{"formula": "MnAl₂GeO₆", "sg": "R3, #146", "case": "in the unit cell of MnAl₂SnO₆", "xc": "HSE06", "Hill-averaged shear modulus G_H [GPa]": 90.40, "aggregate Young's modulus Y (VRH) [GPa]": 229.8, "single-crystal elastic constant C11 [GPa]": 328.4, "single-crystal elastic constant C12 [GPa]": 130.2, "single-crystal elastic constant C13 [GPa]": 69.21, "single-crystal elastic constant C33 [GPa]": 317.4}
{"formula": "ScAl₃S₄F₄", "sg": "P3m1, #156", "xc": "rVV10", "Hill-averaged shear modulus G_H [GPa]": 13.53, "aggregate Young's modulus Y (VRH) [GPa]": 35.57, "single-crystal elastic constant C11 [GPa]": 75.87, "single-crystal elastic constant C12 [GPa]": 35.02, "single-crystal elastic constant C13 [GPa]": 24.48}
{"formula": "FeCoAs", "sg": "P6̄2m, #189", "xc": "SevenNet-0 (machine-learned potential)", "Hill-averaged shear modulus G_H [GPa]": 29.34, "aggregate Young's modulus Y (VRH) [GPa]": 79.92, "single-crystal elastic constant C11 [GPa]": 141.6, "single-crystal elastic constant C12 [GPa]": 86.10, "single-crystal elastic constant C13 [GPa]": 70.72, "single-crystal elastic constant C33 [GPa]": 132.7}
{"formula": "Zr₃PtPdNiAl₃", "sg": "P6̄2c, #190", "xc": "MACE-MPA-0 (machine-learned potential)", "Hill-averaged shear modulus G_H [GPa]": 41.12, "aggregate Young's modulus Y (VRH) [GPa]": 111.9, "maximum zone-centre phonon frequency ω_max of the modelled cell [cm-1]": 316.4, "ΔE relative to the P6̄ configuration [meV atom⁻¹]": 0.009, "Poisson's ratio from the Hill-averaged bulk and shear moduli": 0.361, "longitudinal sound speed in the polycrystalline material [km/s]": 4.975}
{"formula": "Cu₆TiWSe₈", "sg": "F4̄3m, #216", "xc": "PET-OMAD-S (machine-learned potential)", "Hill-averaged shear modulus G_H [GPa]": 13.75, "aggregate Young's modulus Y (VRH) [GPa]": 38.13, "single-crystal elastic constant C11 [GPa]": 68.50, "single-crystal elastic constant C12 [GPa]": 49.57, "single-crystal elastic constant C44 [GPa]": 17.66, "Poisson's ratio from the Hill-averaged bulk and shear moduli": 0.386}
{"formula": "Ba₂MnGa₂O₆", "sg": "R3̄m, #166", "xc": "SevenNet-l3i5 (machine-learned potential)", "Hill-averaged shear modulus G_H [GPa]": 15.81, "aggregate Young's modulus Y (VRH) [GPa]": 44.13, "single-crystal elastic constant C11 [GPa]": 164.2, "single-crystal elastic constant C12 [GPa]": 63.06, "single-crystal elastic constant C13 [GPa]": 29.12, "single-crystal elastic constant C33 [GPa]": 97.95}
{"formula": "ZnNbF6", "sg": "Fm-3m", "xc": "PBEsol", "Hill-averaged shear modulus G_H [GPa]": 30.58, "aggregate Young's modulus Y (VRH) [GPa]": 82.52, "single-crystal elastic constant C11 [GPa]": 193.6, "single-crystal elastic constant C12 [GPa]": 40.25, "single-crystal elastic constant C44 [GPa]": 14.67, "Poisson's ratio from the Hill-averaged bulk and shear moduli": 0.349}
{"formula": "VMoSiC₃", "sg": "P3m1, #156", "xc": "PET-OMat-S (machine-learned potential)", "Hill-averaged shear modulus G_H [GPa]": 56.42, "aggregate Young's modulus Y (VRH) [GPa]": 154.8, "single-crystal elastic constant C11 [GPa]": 291.9, "single-crystal elastic constant C12 [GPa]": 131.7, "single-crystal elastic constant C13 [GPa]": 155.8, "single-crystal elastic constant C33 [GPa]": 352.8}
{"formula": "Ti₄Se₃S", "sg": "C2, #5", "case": "in the unit cell of Zr₄Se₃S", "xc": "PET-OMat-S (machine-learned potential)", "Hill-averaged shear modulus G_H [GPa]": 45.68, "aggregate Young's modulus Y (VRH) [GPa]": 107.3, "Poisson's ratio from the Hill-averaged bulk and shear moduli": 0.175, "longitudinal sound speed in the polycrystalline material [km/s]": 4.888, "S-wave velocity of the polycrystalline material [km/s]": 3.067, "Debye temperature from elastic constants [K]": 372.4}
{"formula": "NbIrSi", "sg": "Pnma, #62", "case": "in the unit cell of ZrIrSi", "xc": "MACE-MPA-0 (machine-learned potential)", "Hill-averaged shear modulus G_H [GPa]": 86.49, "aggregate Young's modulus Y (VRH) [GPa]": 218.4, "Poisson's ratio from the Hill-averaged bulk and shear moduli": 0.263, "longitudinal sound speed in the polycrystalline material [km/s]": 5.036, "S-wave velocity of the polycrystalline material [km/s]": 2.857, "Debye temperature from elastic constants [K]": 372.5}
{"formula": "Fe₄Co₃Mn", "sg": "Pmmm, #47", "xc": "PET-OMat-S (machine-learned potential)", "Hill-averaged shear modulus G_H [GPa]": 72.94, "aggregate Young's modulus Y (VRH) [GPa]": 170.6, "Poisson's ratio from the Hill-averaged bulk and shear moduli": 0.170, "longitudinal sound speed in the polycrystalline material [km/s]": 4.631, "S-wave velocity of the polycrystalline material [km/s]": 2.921, "Debye temperature from elastic constants [K]": 429.7}
{"formula": "LiH₃NBr", "sg": "P2₁, #4", "xc": "MACE-MPA-0+D3(BJ) (machine-learned potential)", "Hill-averaged shear modulus G_H [GPa]": 7.35, "aggregate Young's modulus Y (VRH) [GPa]": 19.37, "Poisson's ratio from the Hill-averaged bulk and shear moduli": 0.317, "longitudinal sound speed in the polycrystalline material [km/s]": 3.530, "S-wave velocity of the polycrystalline material [km/s]": 1.827, "Debye temperature from elastic constants [K]": 258.6}
{"formula": "MnFe₃Al₂", "sg": "Cmmm, #65", "xc": "PET-OMat-S (machine-learned potential)", "Hill-averaged shear modulus G_H [GPa]": 98.14, "aggregate Young's modulus Y (VRH) [GPa]": 240.0, "Poisson's ratio from the Hill-averaged bulk and shear moduli": 0.223, "longitudinal sound speed in the polycrystalline material [km/s]": 6.439, "S-wave velocity of the polycrystalline material [km/s]": 3.846, "Debye temperature from elastic constants [K]": 560.9}
{"formula": "Rh5Co", "sg": "P4/mmm", "xc": "MACE-MPA-0 (machine-learned potential)", "Hill-averaged shear modulus G_H [GPa]": 137.8, "aggregate Young's modulus Y (VRH) [GPa]": 352.5, "single-crystal elastic constant C11 [GPa]": 480.5, "single-crystal elastic constant C12 [GPa]": 122.7, "single-crystal elastic constant C13 [GPa]": 199.7, "single-crystal elastic constant C33 [GPa]": 387.9}
{"formula": "ZrZnInAl", "sg": "Pmmm", "xc": "PET-OMat-S (machine-learned potential)", "Hill-averaged shear modulus G_H [GPa]": 55.54, "aggregate Young's modulus Y (VRH) [GPa]": 139.1, "Poisson's ratio from the Hill-averaged bulk and shear moduli": 0.252, "longitudinal sound speed in the polycrystalline material [km/s]": 5.039, "S-wave velocity of the polycrystalline material [km/s]": 2.900, "Debye temperature from elastic constants [K]": 360.9}
{"formula": "Cd5Hg2STe6", "sg": "Cm", "xc": "Stillinger-Weber (force field)", "Hill-averaged shear modulus G_H [GPa]": 19.63, "aggregate Young's modulus Y (VRH) [GPa]": 51.38, "Poisson's ratio from the Hill-averaged bulk and shear moduli": 0.308, "longitudinal sound speed in the polycrystalline material [km/s]": 3.320, "S-wave velocity of the polycrystalline material [km/s]": 1.747, "Debye temperature from elastic constants [K]": 182.3}